At the r²SCAN level, the (110) surface of ZrGeTe4 (Cmc2_1, orthorhombic) (11.6 Å film) shows an average nearest-neighbor distance of 2.725 Å, a separation of the film's two opposite outermost atomic planes of 11.39 Å and a shortest interatomic distance of 2.546 Å. According to PBEsol, the (11-20) surface of TiHfCN (R3m, rhombohedral) (4.7 Å film) has an average nearest-neighbor distance of 2.099 Å, a separation of the film's two opposite outermost atomic planes of 3.228 Å and a shortest interatomic distance of 2.074 Å. At the PBEsol level, a thin film exposing the (001) face of Rh-Co compound RhCo2 (about 12 Å thick ({110} on the underlying cubic axes), with Pt for the outermost Co) shows an average nearest-neighbor distance of 2.520 Å, a thickness excluding van der Waals radii of 10.51 Å and a distance from a substituted site to the nearest host atom in the film of 2.632 Å. According to PBEsol, a thin film exposing the (110) face of Ru-Ir compound RuIr (about 8 Å thick ({100} on the underlying cubic axes), with Ge for the outermost Ir) has an average nearest-neighbor distance of 2.654 Å, a thickness excluding van der Waals radii of 5.669 Å and a distance from a substituted site to the nearest host atom in the film of 2.684 Å. According to PBEsol, a thin film exposing the (010) face of ruthenium ditelluride (about 13 Å thick, with Se for the outermost Te) has an average nearest-neighbor distance of 2.553 Å, a thickness excluding van der Waals radii of 10.83 Å and a distance from a substituted site to the nearest host atom in the film of 2.478 Å. According to r²SCAN, the (11-20) surface of CaZnO2 (R-3m) (8.0 Å film) has an average nearest-neighbor distance of 2.136 Å, a separation of the film's two opposite outermost atomic planes of 6.737 Å and a shortest interatomic distance of 1.995 Å. At the r²SCAN level, the (010) surface of SnGeSiN4 (P2_1/m, monoclinic) (7.9 Å film) shows an average nearest-neighbor distance of 1.771 Å, a separation of the film's two opposite outermost atomic planes of 6.781 Å and a shortest interatomic distance of 1.617 Å. According to PBE, the (100) surface of tantalum manganese silicide (TaMnSi4) (C2/m, monoclinic) (11.7 Å film) has an average nearest-neighbor distance of 2.481 Å, a separation of the film's two opposite outermost atomic planes of 10.27 Å and a shortest interatomic distance of 2.394 Å. According to PBE, the (11-20) surface of WC-type MoN (P-6m2) (5.7 Å film) has an average nearest-neighbor distance of 2.092 Å, a separation of the film's two opposite outermost atomic planes of 4.159 Å and a shortest interatomic distance of 2.060 Å. At the PBE+D3(BJ) level, a sheet of TaSnSe4 (P2/m) (2 layers) shows an average nearest-neighbor distance of 2.611 Å, a thickness excluding van der Waals radii of 9.121 Å and an average interlayer spacing of 5.952 Å. According to PBE, the (11-20) surface of Ga3PAsSb (P3m1, trigonal) (6.2 Å film) has an average nearest-neighbor distance of 2.462 Å, a separation of the film's two opposite outermost atomic planes of 5.001 Å and a shortest interatomic distance of 2.351 Å. According to PBEsol, the (010) surface of titanium nickel germanide (TiNiGe2) (Pmn2_1, orthorhombic) (11.5 Å film) has an average nearest-neighbor distance of 2.454 Å, a separation of the film's two opposite outermost atomic planes of 10.27 Å and a shortest interatomic distance of 2.386 Å. At the PBEsol level, the (11-20) surface of In4NPAs2 (R3m, rhombohedral) (10.2 Å film) shows an average nearest-neighbor distance of 2.413 Å, a separation of the film's two opposite outermost atomic planes of 9.261 Å and a shortest interatomic distance of 2.073 Å. According to PBEsol, the (11-20) surface of MgZn2Te3 (P3m1) (6.5 Å film) has an average nearest-neighbor distance of 2.618 Å, a separation of the film's two opposite outermost atomic planes of 4.952 Å and a shortest interatomic distance of 2.572 Å. At the PBE level, the (100) surface of tetragonal perovskite strontium hafnium oxide (11.6 Å film) shows an average nearest-neighbor distance of 2.129 Å, a separation of the film's two opposite outermost atomic planes of 10.63 Å and a shortest interatomic distance of 1.938 Å. At the PBE level, the (101) surface of phi-AgIn2 (I4/mcm, tetragonal) (11.1 Å film) shows an average nearest-neighbor distance of 2.922 Å, a separation of the film's two opposite outermost atomic planes of 9.831 Å and a shortest interatomic distance of 2.884 Å. At the PBE+D3(BJ) level, a 2D sheet of β-plumbous oxide (Pbcm, orthorhombic) (1 layer) shows an average nearest-neighbor distance of 2.240 Å, a thickness excluding van der Waals radii of 2.725 Å, a lattice parameter a of 4.764 Å and a lattice constant b of 5.615 Å. According to PBE, the (010) surface of VWGe2Si2 (Cmmm, orthorhombic) (8.0 Å film) has an average nearest-neighbor distance of 2.554 Å, a separation of the film's two opposite outermost atomic planes of 7.183 Å and a shortest interatomic distance of 2.413 Å. According to PBE, the (001) surface of C54 TiSi2 (Fddd) (6.4 Å film) has an average nearest-neighbor distance of 2.546 Å, a separation of the film's two opposite outermost atomic planes of 4.327 Å and a shortest interatomic distance of 2.523 Å. According to PBE+D3(BJ), a 2D sheet of TiPI (P3m1, trigonal) (4 layers) has an average nearest-neighbor distance of 2.560 Å, a thickness excluding van der Waals radii of 21.22 Å and an average interlayer spacing of 6.034 Å. At the PBE level, a (010) film of ZrNi (about 10 Å thick, with Ti for the outermost Zr) shows an average nearest-neighbor distance of 2.550 Å, a thickness excluding van der Waals radii of 7.148 Å and a distance from a substituted site to the nearest host atom in the film of 2.483 Å. At the PBE level, the (110) surface of zinc-blende gallium(III) antimonide (4.4 Å film) shows an average nearest-neighbor distance of 2.643 Å, a separation of the film's two opposite outermost atomic planes of 2.774 Å and a shortest interatomic distance of 2.643 Å. At the PBEsol level, the (10-10) surface of ε-tantalum(III) nitride (P-62m, hexagonal) (12.0 Å film) shows an average nearest-neighbor distance of 2.072 Å, a separation of the film's two opposite outermost atomic planes of 10.11 Å and a shortest interatomic distance of 2.034 Å. According to PBEsol, the (001) surface of silver palladium manganese arsenide (AgPdMn2As2) (P-4m2, tetragonal) (6.5 Å film) (remark: not the ground state) has an average nearest-neighbor distance of 2.723 Å, a separation of the film's two opposite outermost atomic planes of 4.166 Å and a shortest interatomic distance of 2.722 Å.